Computed values

Ta₂Nb₃P₅ (space group P6̄m2), neutral phosphorus vacancy (site 2 of 3), 30-atom cell, from the pure elements by r2SCAN+rVV10 (remark: doubtful: it includes the strain energy of another functional's geometry) → formation energy 4.01 eV
HfZr₂TiO₈ (space group Cmm2), neutral oxygen vacancy (site 2 of 4), 24-atom cell, from the pure elements by MACE-MPA-0 (machine-learned potential) → formation energy 5.55 eV
LaCuOS (space group P4/nmm), neutral H interstitial, under +1% of biaxial strain in the (001) plane, 32-atom cell, from the pure elements by PBEsol → formation energy 2.12 eV
HfSnGe₂O₈ (space group I4̄), neutral tin antisite on the germanium site (site 1 of 2), 24-atom cell, from the pure elements by revPBE → formation energy 0.45 eV
1T-TiSe2 (space group P-3m1), neutral Ti interstitial, 27-atom cell, Ti-rich by MACE-MPA-0 (machine-learned potential) (remark: doubtful: it includes the strain energy of another functional's geometry) → formation energy -1.77 eV
Ti₃WCN (space group Imm2), neutral carbon interstitial, 30-atom cell, from the pure elements by PBE → formation energy -1.50 eV
TiNbMo2 (space group C2/m), neutral Ti-on-Mo antisite, 32-atom cell, from the pure elements by PET-OMat-S (machine-learned potential) → formation energy 0.10 eV
Cd₃S₂Se (space group P3m1), neutral cadmium interstitial, 24-atom cell, from the pure elements by PBE → formation energy 2.35 eV
1T'-MoTe₂, neutral tellurium vacancy (site 1 of 4), 24-atom cell, Mo-rich by r2SCAN+D3(BJ) → formation energy 2.62 eV
TlInS2-II (space group R-3m), neutral Tl vacancy, 28-atom cell, from the pure elements by optB86b-vdW (remark: doubtful: it includes the strain energy of another functional's geometry) → formation energy 1.11 eV
Sn₂PtS₃Se₃ (space group Cm), neutral platinum vacancy, 36-atom cell, from the pure elements by rVV10 (remark: doubtful: it relaxed to a cell whose proportions differ from the given one's by over 8%) → formation energy 4.11 eV
rhombohedral Sb₂Te₃, neutral tellurium interstitial, 35-atom cell, Sb-rich by r2SCAN+D3(BJ) → formation energy 2.25 eV
MgZnO₂ (space group P3m1), neutral magnesium antisite on the zinc site (site 1 of 2), 32-atom cell, from the pure elements by PBEsol → formation energy -2.46 eV
MnSbS3 (space group R-3), neutral S-on-Sb antisite, 30-atom cell, from the pure elements by PBEsol (remark: doubtful: it includes the strain energy of another functional's geometry) → formation energy 1.20 eV
rock-salt ZrN (space group Fm-3m), neutral Zr vacancy, 32-atom cell, N-rich by PBEsol → formation energy -0.33 eV
MnSe (space group R3̄m), neutral selenium vacancy, 28-atom cell, Se-rich by TPSS (remark: doubtful: it includes the strain energy of another functional's geometry) → formation energy 3.60 eV